Task: estimate the rev-vdW-DF2 result for the band of the O-H stretch of weakly hydrogen-bonded OH bonded to Hf and Si (mixed with the O-H stretch of weakly hydrogen-bonded OH bonded to Si; one mode per cell) at the reacting site after the step O-HfBr3* + H → O-HfBr2* + HBr (earlier: HfBr4 binds at O-H and loses Br as HBr) on (101) surface of α-cristobalite SiO2 with 4.9 Q³ silanols/nm² (slab model with a cell area of 1.6 nm²) (remark: the product may have lower forms).
Answer: mean internuclear distance r of the bonds taking part in the stretch 0.988 angstrom